Calculated properties

sinoite (Si2ON2), B interstitial; r2SCAN with HSE06 band edges (remark: a lower state may be missing; the host's gap may be too narrow); E(1-/2-) - E_VBM: 5.43 eV; E_CBM - E(1-/2-): 1.18 eV
α-cristobalite SiO2(101) with 2.4 OSiMe3 and 2.4 OH per nm², O atom (bonded to C and Al) of intact adsorbed AlMe2(OiPr), coverage 0.61 per nm²; r2SCAN ΔSCF on r2SCAN+rVV10 geometries (remark: its lab check passed, but had no case like this; one of several forms of this termination); O 1s BE (vs. E_vac of the adsorbate-free surface, one-point calibration to experiment): 535.09 eV; O 1s binding energy shift relative to the substrate peak: -2.17 eV; initial-state term of ΔEB(O 1s) relative to the substrate line: -1.91 eV; final-state (screening) contribution to the O 1s binding energy shift from the substrate line: -0.26 eV